{"formula": "CrCoAl2", "sg": "P4/mmm, #123", "xc": "DFT (PBEsol)", "K_0 [GPa]": 138}
{"formula": "Mn5Si3B", "sg": "P6_3/mcm, #193", "xc": "r2SCAN meta-GGA", "K_0 [GPa]": 164}
{"formula": "Ba2CuNiMn2N3", "sg": "Immm, #71", "xc": "r2SCAN meta-GGA", "K_0 [GPa]": 86}
{"formula": "YSn", "sg": "Cmcm, #63", "xc": "r2SCAN meta-GGA", "K_0 [GPa]": 70}